DFT results

The O vacancy in α-alumina (charge +1, spin 1/2, about C2 symmetry, nucleus: Al with 5 O at 1.84 to 1.95 Å, with the most spin, mean of 2 alike) was studied in DFT-HSE06, where its aluminum-27 nuclear quadrupole coupling eQV_zz/h equals 7.29 MHz, its quadrupolar asymmetry parameter ηQ equals 0.30, its spin density integrated over the atom's Voronoi cell equals 0.218 electrons, its PAW-sphere s spin population of the atom equals 0.016 electrons, its local p-channel spin population (PAW-sphere projection) equals 0.028 electrons and its Nd↑ − Nd↓ in the atom's PAW sphere equals 0.010 electrons.
H in an interstitial position adjacent to a N self-interstitial in wurtzite aluminum nitride (space group No. 186) (charge +1, spin 1/2, about C1 symmetry, nucleus: Al with 4 N at 1.83 to 1.90 Å, 2.66 Å from the atom with the most spin) was studied in r²SCAN on HSE06 geometries, where its aluminum-27 nuclear quadrupole coupling eQV_zz/h equals 12.4 MHz and its spin density integrated over the atom's Voronoi cell equals 0.018 electrons.